A Ga atom (bonded to 5 O; 2.67 Å from the defect) at interstitial H (charge -1; as a hydroxyl; nearest metals Ga at 2.5 Å, Ga at 2.7 Å, In at 2.7 Å, Zn at 2.7 Å and Ga at 2.8 Å) in amorphous InGaZnO4 was studied in r²SCAN (remark: such values missed their lab check; a learned potential made the glass; it may ionize in a larger cell; metals trap two of the electrons, and in HSE06 such forms are almost never as stable as charge +1; includes a lasting rearrangement of the glass), where its nuclear quadrupole coupling constant C_Q of ⁷¹Ga equals 11.8 MHz and its electric field gradient asymmetry parameter equals 0.70.